Calculated properties

At the RPBE//rev-vdW-DF2 level, the reaction SiH3CH3* → CH3* + SiH3* on Si-terminated PtSi(011) (axes b < a < c) precovered with 15.8 Si per nm² (periodic surface cell of 1.58 square nanometres) (remark: the surface itself rearranges; the layer rearranges into a lower form than its reference; the search may have missed a lower arrangement of the layer) shows an E<sub>a</sub>,rev (from separately adsorbed products) of 3.08 eV. According to PBEsol on HSE06 geometries, the complex formed by a N self-interstitial and substitutional Fe on the Ga site in alpha-GaN (charge +2, spin 2, about C1 symmetry, nucleus: Ga with 4 N at 1.94 to 1.97 Å, 3.26 Å from the atom with the most spin) (remark: may be spin-contaminated; the isotropic part lacks core polarization) has an isotropic hf interaction constant a of ⁶⁹Ga of 8.99 MHz and a ⁶⁹Ga anisotropic hyperfine parameter b (A∥ = a + 2b) of 1.78 MHz. According to rev-vdW-DF2, O3 adsorbed on Ru(10-15) precovered with 1.2 chd per nm² (1.69 nm² cell, chd: 1,3-cyclohexadiene) (remark: this method missed its lab check on clean surfaces; includes a transfer of charge that depends on the cell, and is probably overstated; an adsorbed state may be short-lived; only a state on top of the layer, and a chemisorbed one may have been missed; it may split as it lands) has an adsorbate binding energy (negative = attractive) of -0.61 eV. At the r2SCAN-D4/SMD//B3LYP-D4 with 12 explicit outer waters level, the single-electron reduction of the dication [TiF<sub>2</sub>(H<sub>2</sub>O)<sub>4</sub>]²⁺ to the monocation [TiF<sub>2</sub>(H<sub>2</sub>O)<sub>4</sub>]⁺ in aqueous solution (remark: the method's mean absolute error on like measurements is 0.30 V) shows a standard redox potential (vs. SHE) of -0.13 V. According to DD-PBE0 on HSE06 geometries, substitutional Nb on the Al site in α-Al<sub>2</sub>O<sub>3</sub> (R-3c) (charge 0, spin 1, about C3 symmetry, nucleus: Al with 6 O at 1.84 to 2.00 Å, 3.49 Å from the atom with the most spin, mean of 3 alike) has a ²⁷Al quadrupolar coupling constant of -5.04 MHz and a Voronoi spin population of the atom of 0.004 electrons. At the PBE0-D3(BJ)/SMD//B3LYP-D4 with no outer waters and a literature proton hydration energy level, the reaction [Pt(OH)<sub>4</sub>(H<sub>2</sub>O)<sub>2</sub>] + HSO<sub>4</sub>⁻ + H⁺ ⇌ [Pt(SO<sub>4</sub>)(OH)<sub>2</sub>(H<sub>2</sub>O)<sub>3</sub>] + H<sub>2</sub>O in aqueous solution (ligand, in any protonation state: sulfate) (remark: not checked against measurements, and ωB97M-V/SMD's mean absolute error on binding constants is 9.3 log units) shows a log_10 K (25 °C) of 7.8. According to r2SCAN+rVV10, the etch step (*N)SiCl3 + Cl2(g) → *NCl + SiCl4(g) (Cl2 breaking the last Si-N back bond; once the site has reacted with 2 HCl) on β-Si<sub>3</sub>N<sub>4</sub>(0001) slab covered with 6.0 Cl/nm² and 6.0 NH/nm² (lateral cell size: 1.50 nm²) (remark: includes the strain of a crowded layer) has a Si-Cl distance at the transition state (a bond that the reaction forms) of 3.61 Å, a N-Cl distance at the transition state (a bond that the reaction forms) of 2.12 Å, a scissile Cl–Cl bond length in the transition-state geometry of 2.25 Å and a silicon–nitrogen separation in the transition state for the bond that breaks of 2.39 Å. According to LAK with a full core hole on r2SCAN geometries, an O atom (neighbours Ga at 1.89 Å (which has 4 O), Ga at 1.91 Å (4 O), Ga at 2.01 Å (5 O); 1.68 Å from the defect) at an O vacancy (charge +2; the missing O was bonded to 3 Ga; nearest metals Ga at 1.6 Å, Ga at 2.0 Å, Ga at 2.1 Å, Ga at 3.6 Å and Ga at 3.6 Å) in am-Ga<sub>2</sub>O<sub>3</sub> (1 eV broadening, energies calibrated against the measured ZnO peak) (remark: such values missed their lab check; a learned potential made the glass; includes a lasting rearrangement of the glass) has an O K-edge XANES onset energy at σ = 0.25 Mb of 532.46 eV, a spectral centroid E<sub>c</sub> of the oxygen K-edge absorption in the range 528 to 548 eV of 538.36 eV, an O K-edge XAS peak position (1st of 2 peaks) of 534.6 eV and an O K-edge XAS peak position (peak 2 of 2) of 540.8 eV. According to a mean-field microkinetic model on rev-vdW-DF2 (worse than guessing on published processes), thermal ALD of Mo<sub>5</sub>Si<sub>3</sub> on Si-terminated Mo<sub>5</sub>Si<sub>3</sub>(110) using MoBr<sub>4</sub> and then SiH<sub>4</sub> (doses: 10 Pa for 2 s then 100 Pa for 10 s, with 5 s purges) (remark: this model missed its lab check; growth from the precursor alone may be false; some by-products' volatility is assumed; no growth of Mo5Si3; that may be false, as this functional puts deposition too far uphill; the outcome rests on a by-product's vapour pressure, which is very unsure) has a net number of Mo atoms deposited per unit area per cycle at 400 °C of 0.12 atoms/nm² and a net number of Si atoms deposited per unit area per cycle at 400 °C of 0.24 atoms/nm². According to r2SCAN+rVV10, the reaction O-GaEt2* + H2O → O-GaEt(OH)* + C2H6 (co-reactant's ligand exchange; following O-H* + GaEt3 → O-GaEt2* + C2H6; the grafted Ga is bonded to one O and one OH of the surface) on hydroxylated monoclinic HfO<sub>2</sub>(-111) with 2.3 terminal and 2.3 bridging OH/nm² (1.31 nm² simulation cell) has a ΔZPE_ads before reaction of 0.12 eV and a ΔZPE of reaction (separated reactants → separated products) of 0.09 eV. According to ωB97M-V//ωB97X-D3(BJ), the gas-phase ion-pair formation e⁻ + Si(NH2)(NMe2) → Si(NH2)⁻ + NMe2⁺ (rearranged) + e⁻ (remark: not checked against measurements; a ground state's spin is unsure) has a thermochemical threshold E<sub>th</sub>(0 K) of 9.61 eV. According to BEEF-vdW on rescaled rev-vdW-DF2 geometries, out-diffusion of O at the ε-TaN(10-11) surface terminated by N (initial state: most stable site 2.15–4.3 Å deep, final state: most stable subsurface site down to 2.15 Å, moving atom: the most weakly adsorbed of 4 O per cell (4.8 nm⁻²), others remain adsorbed) (remark: not checked against measurements; the saddle leads to a state with a displaced host atom) has an energy barrier for the entire pathway, neglecting zero-point vibrational energy of 2.99 eV. According to TASK on r2SCAN geometries, α-Ga<sub>2</sub>O<sub>3</sub> (R-3c) doped with Ge on 3.12% of the Ga sites (1.3×10²¹ cm⁻³) (regularly spaced neutral dopants, constrained to the pristine r2SCAN cell, no SO coupling) (remark: the same calculation in HSE06 missed its lab check) has a calculated change in E<sub>g</sub> on adding as many electrons to the undoped host in jellium of -0.036 eV, an optical mass of the pristine host at the same free-electron density with compensating jellium of 0.445 m_e and a bare free-carrier plasmon energy of the impurity-free host with the same number of added electrons in jellium of 2.00 eV. At the LAK on r2SCAN geometries level, an O atom (bonded to 1 Ga and 2 Zn; 3.16 Å from the defect) at interstitial H (charge +1; as a hydroxyl; nearest metals Zn at 2.2 Å, Ga at 2.5 Å, Zn at 2.5 Å, Zn at 2.9 Å and Ga at 3.0 Å) in amorphous oxide of Ga and Zn in the atomic ratio 1:2 (remark: such values missed their lab check; a learned potential made the glass) shows a C_Q(¹⁷O) of 4.03 MHz. According to PBE0-D3(BJ) on r2SCAN+rVV10 geometries, the reaction Y-O + NH3 → Y-NH2 + H-O of one molecule with one Y-O bond in amorphous Y2Si2O7 (at one 2.26 Å bond picked for a low transition state and for a low product, with the attacked Y bonded to 8 O, and the leaving O to 1 Si and 2 Y at angles of 98° and 141° to the bond) (remark: a learned potential made the glass; the attacked bond doesn't fully break) has a calculated HOMO–LUMO gap of the transition-state cell at Γ of 6.18 eV and a calculated zone-center band gap of the reacted supercell of 5.89 eV. According to r2SCAN+rVV10, a capacitor at V = 0 (film: wurtzite Al<sub>0.67</sub>Sc<sub>0.33</sub>N (0001), both electrodes: TiN (111) with Ti termination) (8 cation planes thick, ordered alloy with zigzag chains of the rarer cation, rock-salt TiN strained to fit the film, single domain, with 1/3 O added for each outermost cation at its top interface, at the top electrode) (remark: this method missed its lab check; the electrode is strained by up to 5.6%; an interface reacted; sensitive to spin; carriers spilled into the film in r2SCAN+rVV10, so barriers and fields reflect a pinned band edge, not the interface; includes any change in the interface's bonding) has an n-type SBH difference between polarization states (away from minus toward the electrode) of -1.80 eV and an effective screening length λ<sub>eff</sub> of -0.067 Å. According to rev-vdW-DF2, the dissociation of adsorbed HCOOH into adsorbed COOH and H on Mo(110) at an EtCp precoverage of 2.3 nm⁻² (periodic surface cell of 1.75 square nanometres) (remark: not checked against measurements) has a reaction energy relative to isolated adsorbed species, without coadsorbate interactions of -0.35 eV. At the r2SCAN molecular dynamics level, one impact of a neutral 50 eV Ar atom on Cl:Si<sub>0.5</sub>Ge<sub>0.5</sub>(100)-2×1 with one terminal Cl on each of the two atoms of every dimer (incident at 75° from the normal, on a line that passes 1.96 Å from Cl 2.0 Å above the top and 1.78 Å from Cl 1.9 Å above the top, slab at 0 K) (remark: not checked against measurements; the error in the total energy is over a tenth of the energy lost; one trajectory, not a mean) shows a kinetic energy of the scattered Ar of 47.00 eV and a retained energy fraction of reflected Ar of 94.0 %. At the r2SCAN-D4//ωB97X-D3(BJ) level, the gas-phase dissociative electron attachment e⁻ + Te(tBu)Cl → Te(tBu) + Cl⁻ (remark: not checked against measurements) shows a thermochemical threshold E<sub>th</sub>(0 K) of -0.83 eV. According to harmonic transition-state theory on rev-vdW-DF2, the surface reaction SiH<sub>3</sub>N(CH<sub>3</sub>)<sub>2</sub>(a) → N(CH<sub>3</sub>)<sub>2</sub>(a) + SiH<sub>3</sub>(a) on Si-terminated CoSi<sub>2</sub>(111) with Cl preadsorbed at 9.0 atoms nm⁻² (periodic surface cell of 1.12 square nanometres) (remark: this method missed its lab check on clean surfaces' barriers; the surface itself rearranges; the layer rearranges into a higher form than its reference, and a lower one may exist; may include a further rebuilding of the surface; a lower path may have been missed; no saddle, and the path may rise further; may be too fast, as any rise to the separated fragments isn't counted) has a log10 of the forward rate constant in s⁻¹ at 200 °C of -15.2, a log10 of the forward rate constant in s⁻¹ at 300 °C of -10.3, a log10 of the forward rate constant in s⁻¹ at 400 °C of -6.8 and a log10(reaction probability per collision from the gas) at 300 °C, site blocking by the layer ignored of -23.1. At the harmonic transition-state theory on r2SCAN+rVV10//rev-vdW-DF2 level, the reaction Rh(MeCp)(chd)* → Rh(cyclo[CH2CHCHCHCHCH])(MeCp)* + H* on Rh(211) (chd: 1,3-cyclohexadiene) (remark: the same calculation in rev-vdW-DF2 missed its lab check on barriers; an adsorbate's ring lies on the surface, and has nearly left its metal; DFT didn't follow the whole path; the slab's lower magnetic state isn't used) shows a log10 of the forward rate constant in s⁻¹ at 200 °C of 11.9, a log10 of the forward rate constant in s⁻¹ at 300 °C of 12.1 and a log10 of the forward rate constant in s⁻¹ at 400 °C of 12.2. At the HSE06-D3//r2SCAN+rVV10 level, Zr(NEtMe)4 adsorbed on Si(100)-(2×1), with one NH2 and one H on each dimer, and every NH2 on the same side of the row (molecular adsorbate, areal density 0.42 nm⁻²) (remark: not checked against measurements) shows an electronic adsorption energy ΔE<sub>ads</sub>, exothermic negative of -0.99 eV. At the r²SCAN level, Al replacing Si at the coincidence heterointerface of the tetragonal polymorph of WSi<sub>2</sub>, (110) face, and the Ti-terminated (111) face of TiN (most compressed Si site, solute density 1/0.71 nm⁻², coincidence cell 4:9, twist 0.2°, ε(TiN) = 1.2%, 0.4%) (remark: not checked against measurements; an idealized interface, with no sites tried inside the TiN) shows an impurity segregation energy with respect to a substitutional lattice site in bulk WSi<sub>2</sub> (negative if bound) of 0.49 eV. According to ωB97X-D3(BJ), gaseous Te(tBu)Cl (name: (tert-butyl)chlorotellurium) has a center–ligand internuclear distance R(Te–C) of 2.149 Å, a Te-Cl internuclear distance of 2.331 Å and a ∠C–Te–Cl of 96 degrees. At the rev-vdW-DF2 level, CHCNH on the Al/Cu-terminated (101) facet of the θ phase of CuAl<sub>2</sub> shows a shortest C-Al distance (adsorbate C, surface Al) of 2.08 Å, a shortest C-Cu distance (adsorbate C, surface Cu) of 2.18 Å, a shortest N-Al distance (adsorbate N, surface Al) of 1.96 Å, a shortest N-Cu distance (adsorbate N, surface Cu) of 2.14 Å, a C–H bond length in the adsorbate of 1.10 Å and a length of the C–C bond in the adsorbed state of 1.43 Å. According to r2SCAN+rVV10, the reaction SiCl2(g) + CH3* → CH2(SiHCl2)* (insertion in a surface bond) at a surface Si atom on 4H-SiC(11-20) passivated with hydrogen except at the sites involved (with H bound to one C next to the site, in a cell of 1.07 nm²) (remark: not checked against measurements; a higher saddle may lie on the way) has an E<sub>a</sub> (from the adsorbed state) of 2.06 eV, a ΔE<sub>TS</sub> (vs. separated reactants) of 1.36 eV, an activation barrier for the reverse reaction of 3.28 eV and an overall barrier E<sub>b</sub> (biggest climb from any state to a downstream state in the energy diagram) of 2.06 eV. At the LDA + Kubo-Greenwood on PBEsol geometries level, random substitution of silicon by aluminum in TiSi<sub>2</sub> (titanium silicide) (Fddd) (Si-site fraction 18%, overall site fraction 11.9/100, no phonons, direction-averaged) shows a residual resistivity ρ<sub>0</sub> of 29.9 uOhm cm and a residual resistivity per unit defect concentration of 2.5 μΩ cm per % of sites. At the rev-vdW-DF2 level, SiH<sub>3</sub> on NbSi<sub>2</sub>(10-12) with Si termination and an F precoverage of 16.3 per nm² (periodic surface cell of 1.53 square nanometres) (remark: this method missed its lab check on clean surfaces; the surface itself rearranges; the layer rearranges into a higher form than its reference, and a lower one may exist; the layer has a lower arrangement that the search missed; may include a further rebuilding of the surface) shows a formation energy ΔE<sub>f</sub> with respect to gaseous SiH<sub>4</sub> and H<sub>2</sub> of 0.43 eV and a ΔE<sub>ads</sub> relative to the clean surface (positive = weaker adsorption) of 1.34 eV. At the ωB97M-V/SMD//B3LYP-D4 with no outer waters level, the reaction [Zr(OH)<sub>4</sub>(H<sub>2</sub>O)<sub>2</sub>] + C<sub>5</sub>H<sub>2</sub>F<sub>6</sub>O<sub>2</sub> ⇌ [Zr(C<sub>5</sub>HF<sub>6</sub>O<sub>2</sub>)(OH)<sub>3</sub>(H<sub>2</sub>O)] + 2 H<sub>2</sub>O in aqueous solution (ligand, in any protonation state: hexafluoroacetylacetonate) (remark: not checked against measurements, and ωB97M-V/SMD's mean absolute error on binding constants is 9.3 log units) shows a log_10 K (25 °C) of 10.7 and a standard Gibbs free energy change for the reaction at 25 °C of -61.2 kJ mol⁻¹. At the HSE06 on r2SCAN+rVV10 geometries level, t-phase HfO<sub>2</sub> (P42/nmc) with 6.25% Gd (cation-site basis) and 1.56% compensating O vacancies (O-site basis) (epitaxially strained to the (001) plane of the polar phase at 0% biaxial strain, in its own lowest-energy orientation, single Hf<sub>30</sub>Gd<sub>2</sub>O<sub>63</sub> SQS) (remark: not checked against measurements; the tetragonal cell is distorted, and is tetragonal only on average; 4f levels left out) shows a calculated band gap E<sub>g</sub> (counting any defect levels) of 5.90 eV. At the PBEsol on HSE06 geometries level, substitutional Pd on the Al site in wurtzite AlN (charge +1, spin 1, about C3v symmetry, nucleus: Al with 4 N at 1.87 to 1.89 Å, 3.18 Å from the atom with the most spin, mean of 6 alike) shows a ²⁷Al quadrupolar coupling constant of -2.52 MHz and a Voronoi spin population of the atom of 0.012 electrons. At the r²SCAN level, a metal with a share of the trapped electrons at an O vacancy (charge 0) in amorphous In-Ga-Zn-O (In:Ga:Zn = 3:2:1) (remark: such values missed their lab check, which had only other elements; a learned potential made the glass; some sites may ionize in a larger cell; some sites aren't minima in HSE06; some sites include a lasting rearrangement of the glass) shows a ¹¹⁵In C_Q magnitude (mean of 28 In sites) of 216 MHz, a ¹¹⁵In C_Q magnitude (min. of 28 In sites) of 87 MHz, a magnitude of the ¹¹⁵In NQCC C_Q, highest of 28 In-occupied sites of 386 MHz, a SD (1σ) of abs(C_Q) for ¹¹⁵In over 28 In sites of 79 MHz, a mean magnitude of the ¹¹⁵In quadrupolar coupling constant C_Q over the 5 sites coordinated by 3 O of 303 MHz and a mean magnitude of the ¹¹⁵In quadrupolar coupling constant C_Q over the 14 sites coordinated by 4 O of 203 MHz.